{"compound": "second transition state in the aqueous oxidation of the Ga-Sb bond of GaCl2(H2O)-SbH2 (a cluster model of GaSb) by H2O2", "system": "3 further explicit waters, etchant at 1 mol/L, multistep oxidation; at this point: Ga-O forms and Ga-Sb breaks", "method": "ωB97M-V/SMD//B3LYP-D4", "Wiberg index of the scissile Ga–Sb bond to the leaving group": 0.65, "IAO charge on the central Ga atom [e]": 0.80, "IAO charge on the leaving Sb [e]": 1.11, "Ga-O WBO (bond being formed)": 0.09}
{"compound": "α-cristobalite SiO2(101) surface with a single-silanol density of 4.9 nm⁻²", "system": "reaction Zr-O-H* + HfCl4 → Zr-O-HfCl3* + HCl (next cycle's ligand exchange; following O-H* + ZrCl4 → O-ZrCl3* + HCl and then O-ZrCl3* + H2O → O-ZrCl2(OH)* + HCl and then O-ZrCl2(OH)* + H2O → O-ZrCl(OH)2* + HCl and then O-ZrCl(OH)2* + H2O → O-Zr(OH)3* + HCl; the grafted Zr is bonded to one O and one OH of the surface), surface cell area 1.63 nm²", "method": "HSE06-D3(BJ)//r2SCAN+rVV10", "remark": "r2SCAN+rVV10 missed its lab check on barriers; a lower path may exist", "Ea from the adsorbed state [eV]": 1.29, "energy of the transition state above the separated reactants [eV]": -0.81, "reverse barrier from the adsorbed products [eV]": 0.04, "ΔE‡_overall, largest rise from any state to a subsequent one, desorption step included [eV]": 1.37}